formula	symmetry	case	method	remark	result
substitutional Mg on an Ga site near the amorphous SiO₂/amorphous InGaZnO₄ interface	-	depth in a-InGaZnO₄ = 2.7 Å, relative to interface 1	TASK	one site in one model; shallow levels aren't counted	stable charge state at the VBM of amorphous InGaZnO₄ 1 e; stable charge state at the CBM of amorphous InGaZnO₄ -1 e
missing O atom with N added, near the boundary of amorphous HfO₂ on amorphous InGaZn₄O₇	-	depth in a-InGaZn₄O₇ = 0.9 Å, relative to interface 2	HSE06	one site in one model; the defect moves or rebonds away from this site; includes a wider rearrangement of the stack; this method missed its lab check	(+5/+4) charge transition level above the VBM of amorphous InGaZn₄O₇ 1.25 eV
unfunctionalized AlN(10-10)	-	ordered monolayer of the phosphonic acid C11H25O3P (R-PO(OH)2 → RPO3H* + H*, R = undecyl, H* on a surface anion), 3.24 molecules per square nanometre, with 1 in the computational cell	optB88-vdW on rev-vdW-DF2 geometries	this kind of calculation missed its lab check; such changes were mostly too negative; protons moved, so the layer isn't quite the equation's product	work function shift relative to the uncoated surface, from the vacuum potential step in the absence of band bending 0.71 eV
bare Co(0001) surface	-	ordered monolayer of the phosphonic acid C6H6F9O3P (R-PO(OH)2 → RPO3H* + ½ H2, R = 1H,1H,2H,2H-perfluorohexyl), 3.81 molecules per square nanometre, with 2 in the computational cell	rev-vdW-DF2	not checked against measurements	monolayer formation energy per molecule from the uncoated substrate and the vapor (negative values favorable) -2.13 eV; monolayer formation energy per unit area from the uncoated surface and the gas (negative if favourable) -8.1 eV/nm²; Φ_bare 5.23 eV
clean Mo(110) surface	-	N atom (bonded to 2 C and Hf; one of 2 alike) of intact adsorbed HfCp(NMe2)3, at a coverage of 0.89/nm²	RPBE ΔSCF on r2SCAN+rVV10 geometries	its lab check passed, but had no case like this; partly dissociated, with a bond stretched by over 18%	binding energy of the N 1s photoemission line (zero at the Fermi level, calibrated using one measured line) 397.92 eV
4H-SiC	P6₃mc, hexagonal	complex formed by a substitutional S impurity at the C site and an interstitial F atom, polytype 4H, defect charge -1, C position with 4-fold Si coordination at 1.88-1.90 Å	r2SCAN	such values missed their lab check; the frozen core may make Si's shifts 10 to 20% too large	initial-state ΔBE(Si 2p) vs. defect-free crystal (single atom at r = 1.7 Å from defect center) 0.51 eV; initial-state Si 2p core-level shift (CLS) in binding energy vs. pristine bulk, mean over 2 atoms 2.2 Å from the defect centre 0.29 eV; initial-state Si 2p core-level shift (CLS) in binding energy vs. pristine bulk, mean over 2 atoms 2.8 Å from the defect centre 0.04 eV; initial-state ΔBE(Si 2p) vs. defect-free crystal (single atom at r = 3.1 Å from defect center) -0.09 eV; initial-state ΔBE(Si 2p) vs. defect-free crystal (single atom at r = 3.4 Å from defect center) -0.72 eV; initial-state ΔBE(Si 2p) vs. defect-free crystal (single atom at r = 4.4 Å from defect center) -0.46 eV
pristine (010) facet of Pnma NiSi (smallest lattice constant b)	-	F atom (bonded to Si of the surface) of reacted hexafluorobutadiene (split into C4F5 (on Ni and Si) and F (on Si)), at a coverage of 0.89/nm²	RPBE ΔSCF on r2SCAN+rVV10 geometries	not checked against measurements; the thin slab distorts; the surface is metastable, as it has a lower form; other products may be lower	E_B(F 1s) plus adsorbate-free surface work function, minus E_B of F bonded to C in gaseous C₄F₆ (F–C 1.35 Å) -4.07 eV
an O vacancy near the interface of SiO2 on the polar faces of GaN	-	3.0 Å into the amorphous SiO2 from interface 1, the Ga face, (0001), of GaN against SiO2, total charge +1, reaction: Si-H-Si → Si-Si + H on a nearby anion	HSE06 + transition-state theory with a kT/h prefactor	one path at one site in one model; the products have a lower arrangement; not checked against measurements	common logarithm of the zero-point-corrected back-reaction rate in s⁻¹ at 125 °C -6.4; common logarithm of the zero-point-corrected back-reaction rate in s⁻¹ at 400 °C 1.7
post-reaction complex of the gas-phase protolysis V(N(CH₃)₂)4 + CH₃OH → V(N(CH₃)₂)3(CH₃O) + HN(CH₃)₂	-	multiplicity = 2	PW6B95-D3(BJ)//ωB97X-D3(BJ)	not checked against measurements	enthalpy relative to the separated reactants at 298 K -57.0 kJ mol⁻¹
first intermediate for Ge-Si bond breaking with aqueous NH₂O⁻ as the etching species (SiGe represented by the GeH(OH)₂-SiH₃ cluster)	-	3 further explicit waters, etchant at 1 mol/L, associative path; at this point: adduct	B3LYP-D4/C-PCM	-	distance between the central Ge and the leaving Si 2.404 Å
O/Ru(0001) at θ = 1/4 ML, hcp hollow sites, (2×2)	-	band of the antisymmetric W-F stretch of F bonded to W (one mode per cell) at the reacting site after the step WF6 → WF5* + F*, lateral cell size 1.0 nm²	r2SCAN+rVV10	not checked against measurements; the product may have lower forms	infrared intensity per cell for polarization perpendicular to the surface 3.1 km/mol
Zn at the Σ5 (310)[001] symmetric tilt grain boundary in fcc Ir	-	substituting for Ir, 4.28 solute atoms per nm²	r2SCAN	the solute changed the boundary's structure	min. Zn-Ir interatomic distance, d_min 2.68 Å; q_Bader(Zn solute) 0.72 e; expansion normal to the boundary relative to the clean boundary 0.01 Å